| compound | method | valence offset (film less substrate) [eV] | conduction offset (film less substrate) [eV] |
|---|---|---|---|
| I-42m Cu2ZnGeSe4(001) on P63mc InN(10-10) | r2SCAN+rVV10 with HSE06 band edges | 0.755 | 0.866 |
| Nb₂O₅(111)/SrGeO₃(101̄) interface | r2SCAN+rVV10 with HSE06 band edges | 0.555 | -0.607 |
| As₂Se₃(010)/monoclinic HfO₂(101̄) interface | r2SCAN+rVV10 with HSE06 band edges | 2.04 | -1.66 |
| F-43m ScPtSb(100) on Fm-3m KCl(100) | r2SCAN+rVV10 with HSE06 band edges | 5.41 | -0.402 |